- amorphous SiO2 with 4.1 F atoms/nm², C atom (bonded to 2 H, O and C; one of 3 alike) of intact adsorbed (3-aminopropyl)triethoxysilane, at a coverage of 0.69/nm²: PBEsol ΔSCF on r2SCAN+rVV10 geometries (remark: its lab check passed, but had no case like this; one small patch, and a learned potential made the glass; the surface is metastable, as it has a lower form) core-level C 1s binding energy (from the vacuum level of the adsorbate-free surface, calibrated to one measured line) 292.42 eV
- amorphous HfO2 with 6.7 F atoms/nm², C atom (bonded to 3 H and In, and to Hf of the surface) of intact adsorbed InMe3, at a coverage of 0.84/nm²: r2SCAN ΔSCF on r2SCAN+rVV10 geometries (remark: its lab check passed, but had no case like this; one small patch, and a learned potential made the glass; the surface is metastable, as it has a lower form) core-level C 1s binding energy (from the vacuum level of the adsorbate-free surface, calibrated to one measured line) 289.22 eV
- α-Al2O3 (0001) (hydroxylated, bridging OH: 15.3 nm⁻²), C atom (bonded to 3 H and O; one of 3 alike) of intact adsorbed Al(OMe)3, at a coverage of 0.73/nm²: r2SCAN ΔSCF on r2SCAN+rVV10 geometries (remark: its lab check passed, but had no case like this) core-level C 1s binding energy (from the vacuum level of the adsorbate-free surface, calibrated to one measured line) 291.02 eV
- adsorbate-free Al(111), C atom (in C2H6Ga; bonded to 3 H and Ga; one of 2 alike) of the adsorbed product of the step GaMe3 → GaMe2* + Me*, at a coverage of 0.91/nm²: PBEsol ΔSCF on r2SCAN+rVV10 geometries (remark: its lab check passed, but had no case like this; the product may have lower forms) core-level C 1s binding energy (from the Fermi level, calibrated to one measured line) 283.55 eV